Simulation summary

Calculations on rock-salt LiCl with DFT (r2SCAN) yield an anodic limit vs. Li of 4.14 V, a lower limit of the electrochemical stability window vs. Li of 0.00 V, a Q$_{ox}$ (first step, Li extraction) of 632 mAh/g and a gravimetric lithium storage capacity in the initial reduction step of 0 mAh/g. With DFT (r2SCAN), we obtain for Li2HfO3 (space group C2/c) an anodic limit vs. Li of 3.32 V, a lower limit of the electrochemical stability window vs. Li of 0.16 V, a Q$_{ox}$ (first step, Li extraction) of 223 mAh/g and a gravimetric lithium storage capacity in the initial reduction step of 61 mAh/g.